| compound | symmetry | case | method | remark | computed band gap [eV] | measured |
|---|---|---|---|---|---|---|
| SrCa2Au3 (1 1 0) | P4/mmm | 7.7 Å film | r2SCAN | - | 0.00 | - |
| vacancy-ordered double perovskite K2TiCl6 | Fm-3m | (111) surface, 16.9 Å film | HSE06 | - | 3.58 | - |
| ZnInAsTe (11-20) | R3m | 10.7 Å film | LDA | - | 0.79 | - |
| V11Fe (0 0 1) | Immm | 12.4 Å film | r2SCAN | - | 0.00 | - |
| YIr4Ga6 (0 0 1) | I-42m | 9.2 Å film | r2SCAN+SOC | - | 0.00 | - |
| AgIn | - | (100) thin film, about 13 Å thick (on the ordered crystal's own axes), with Bi for the outermost In | HSE06 | - | 0.00 | - |
| Rh3Ga (1 1 1) | Pm-3m | 10.9 Å film | PBEsol | - | 0.00 | - |
| Ag2ZnSiO4 (1 0 0) | I-4 | 4.9 Å film | MS0 | - | 1.85 | - |
| LaAu2ZnAl | F222 | - | HSE06 | - | 0.00 | - |
| BaMgAg | - | (001) thin film, about 9 Å thick (on the ordered crystal's own axes), with Ca for the outermost Ba | PBEsol | - | 0.00 | - |
| La2RhSe (11-20) | R-3m | 6.2 Å film | AM05 | - | 0.00 | - |
| IrP2 | P21/c | (010) surface, 5.8 Å film | HSE06 | - | 0.98 | bulk IrP2 (arsenopyrite, P21/c): optical gap 1.0 eV (powder, 295 K, approximate, diffuse reflectance) |
| CrMo2CN2 | P-6m2 | - | PBEsol+DMFT | - | 0.00 | - |
| SmTlS2 | R-3m | (11-20) surface, 4.1 Å film | r2SCAN | - | 0.41 | - |
| HgZn3S2Se2 | Pmm2 | - | HSE06 | - | 1.63 | - |
| TaVMoC2 (11-20) | R3m | 4.5 Å film | r2SCAN | - | 0.00 | - |
| Ba2ThAg2Se5 | C2/m | (010) surface, 8.7 Å film | PBEsol | - | 1.22 | - |
| Ga4N3P | - | (11-20) film, about 8 Å thick (on the ordered crystal's own axes), with Sb for the outermost P | HSE12 | - | 1.50 | - |
| Nb5Mo | P4/mmm | - | HSE06 | - | 0.00 | - |
| Ni5Sn | Cmmm | - | HSE06 | - | 0.00 | - |
| ordered ZrIn0.5Al0.5 (1 1 0) | P4/mmm | 8.6 Å film | HSE06 | - | 0.00 | - |
| K2HSBr | P21/m | - | HSE06 | - | 4.55 | - |
| SrRh2As2 (1 0 0) | P2_1/c | 8.4 Å film | HSE06 | - | 0.00 | - |
| MgCd2Se3 (10-10) | P-3m1 | 13.7 Å film | HSE06 | - | 1.40 | - |
| CdIn2SnAs2P2 | Fmm2 | - | M05-2X | - | 2.84 | - |
| TiPtO4 (1 1 0) | I4_1md | 13.8 Å film | r2SCAN | - | 0.67 | - |
| InGeTe2 | R-3m | (11-20) surface, 6.4 Å film | PBEsol | - | 0.00 | - |
| ScCuGa2 (0 1 0) | Cmcm | 9.6 Å film | PBEsol | - | 0.00 | - |
| TaNbAgS4 | P3m1 | - | HSE06+D3(BJ) | - | 0.00 | - |
| Sc8TaSbS4 | Amm2 | - | OFR2 | - | 0.00 | - |
| Ti2ZnO (0 0 1) | Cmcm | 10.3 Å film | HSE12s | - | 0.00 | - |
| Ag2In2GaSn3 | C222 | - | HSE06 | doubtful: it relaxed to a cell whose proportions differ from the given one's by over 8% | 0.00 | - |